amorphous HfO2 with 6.7×10¹⁴ OH/cm², reaction [C6H6N]* + GaMe3 → Me* + [C6H6N]GaMe2 (GaMe3 = trimethylgallium) at a full inhibitor layer of aniline (bound by aniline + OH* → C6H6N* + H2O; 4.2 per nm²), less one molecule per cell,, 1.19 nm² cell
functional: rev-vdW-DF2//r²SCAN+rVV10
remark: not checked against measurements; from a constrained structure, not a true saddle; one patch of a glass that a learned potential made; the products lie above the transition state
apparent activation energy relative to the separated reactants: 0.66 eV

bare TiN(100), inhibitor layer of phenylphosphonic acid (bound by PhPO3H2 → PC6H6O3* + ½ H2), 1.78 nm² cell
functional: rev-vdW-DF2//r²SCAN+rVV10
remark: r2SCAN+rVV10 missed its lab check on layers' densities and losses; its electronic state is in doubt
ΔE per molecule added, θ = 0 → 0.6 nm⁻²: -3.14 eV

bare W(110), reaction HfCp(OMe)3 → C8H13HfO3* + H* (by C-H scission; HfCp(OMe)3 = (cyclopentadienyl)trimethoxohafnium) at a full inhibitor layer of aniline (bound by aniline → C6H6N* + ½ H2; 2.7 per nm²), 1.48 nm² cell, gas at 10 Pa
functional: transition-state theory on rev-vdW-DF2//r²SCAN+rVV10
remark: not checked against measurements; with estimated vibrations
lg(k/s⁻¹) for the reaction starting from the adsorbed state, 250 °C: -1.9

amorphous SiO2 with 4.1 OH per nm², dicarbonyl(cyclopentadienyl)(ethyl)ruthenium adsorbed on a full inhibitor layer of bis(dimethylamino)dimethylsilane (bound by SiMe2(NMe2)2 + H* → SiC4H12N* + C2H7N; 2.1 per nm²), 1.45 nm² cell
functional: HSE06-D3(BJ)//r²SCAN+rVV10
remark: not checked against measurements; one patch of a glass that a learned potential made; the slab has a lower form
molecular ΔE_ads (negative for binding): -0.80 eV

bare Ru(0001), reaction C4H7O2* + H2O → nPrCOOH + OH* at a full inhibitor layer of butanoic acid (bound by nPrCOOH → C4H7O2* + ½ H2; 6.3 per nm²), 1.57 nm² cell, gas at 10 Pa
functional: transition-state theory on r²SCAN+rVV10
remark: this method missed its lab check on layers' densities and losses
Arrhenius-form activation energy for release of the gaseous product from the surface at 250 °C: 1.42 eV
log10 of the prefactor of desorption of the gaseous product in s⁻¹ at 250 °C: 20.2
log10 k in s⁻¹ for the product desorption step at 250 °C: 6.5

bare (111) face of copper, tricarbonyl(trimethylenemethane)ruthenium adsorbed on a full inhibitor layer of isopropanol (bound by iPrOH → C3H7O* + ½ H2; 3.4 per nm²), 1.48 nm² cell
functional: transition-state theory on optB88-vdW//r²SCAN+rVV10
remark: not checked against measurements; with estimated vibrations
log10 of the first-order rate constant for molecular desorption in s⁻¹ at 150 °C: 10.9
log10 of the first-order rate constant for molecular desorption in s⁻¹ at 250 °C: 12.2
log10 of the first-order rate constant for molecular desorption in s⁻¹ at 350 °C: 13.1